At the BEEF-vdW level, a neutral Zr vacancy (site 3 of 8) in Zr8C3N5 (space group Cm) (48-atom cell) shows a density of states within about 0.4 eV of the Fermi level of 0.227 states/eV per atom. At the AM05 level, V$_\text{C}^{0}$ in Al$_{4}$CN$_{2}$O (space group I$\bar{4}$2m, no. 121) (40 atoms per supercell, pure elements as reference) (remark: doubtful: it includes the strain energy of another functional's geometry) shows a formation energy of 3.61 eV.